## Ba2TaSnO6 (space group P4/mmm), +1.5% uniaxial strain along [110]
MACE-MPA-0 (machine-learned potential) results
energy relative to the unstrained structure: 1.927 meV per atom
uniaxial tensile stress (negative in compression): 2.726 GPa

## Si3Sn (space group No. 63), -3% biaxial strain in (001), no Poisson relaxation
GFN1-xTB (tight binding) results
energy relative to the unstrained structure: 26.27 meV per atom
⟨σ_∥⟩ (tension positive): -6.234 GPa

## Cs2PoBrCl5 (space group I4mm), +3% biaxial strain in the (100) plane
r2SCAN+D3(BJ)-ATM results
energy relative to the unstrained structure: 4.490 meV per atom
⟨σ_∥⟩ (tension positive): 0.667 GPa

## SSb4Se4Te (space group No. 10), -1.5% equibiaxial strain in (001)
MACE-MPA-0+D3(BJ) (machine-learned potential) results
energy relative to the unstrained structure: 2.205 meV per atom
⟨σ_∥⟩ (tension positive): -0.906 GPa

## MoS4Te4W3 (space group No. 156), -2% equibiaxial strain in (0001)
rVV10 results
energy relative to the unstrained structure: 11.26 meV per atom
⟨σ_∥⟩ (tension positive): -4.171 GPa

## Al2Ga2S7Sr2Te (space group No. 8), ε = +2.4% along [100], all other strain components zero
PET-OMAD-S (machine-learned potential) results
energy relative to the unstrained structure: 2.239 meV per atom
uniaxial tensile stress (negative in compression): 1.217 GPa

## Sb3Se2 (space group No. 166), -2.4% equibiaxial strain in (0001)
r2SCAN+SOC results
remark: doubtful
energy relative to the unstrained structure: 6.514 meV per atom

## TiSnPtS6 (space group R3), -2.4% biaxial strain in the (0001) plane
SevenNet-0+D3(BJ) (machine-learned potential) results
remark: doubtful: it relaxed to a cell whose proportions differ from the given one's by over 8%
energy relative to the unstrained structure: 8.286 meV per atom
⟨σ_∥⟩ (tension positive): -2.943 GPa